We ran PBEsol on an In_i^× center in Ir3In7 in Im-3m (40-atom cell) (remark: doubtful) and found that its total spin magnetic moment of the cell is 0.473 μB and its maximum local spin moment is 0.055 μB.